Computed values

At the LDA level, a Nb-on-Ta substitution (Nb_{Ta}) (site 3 of 3) in rhombohedral Ta3WO6 (tantalum tungsten oxide) (R3, rhombohedral) (1 of 12 replaced) (remark: doubtful: the cells may differ in a second way, such as a distortion that only some of them made, so their differences needn't come from the stated change) shows an electronic density of states near the Fermi level (within about 0.4 eV) of 0.351 states/eV per atom.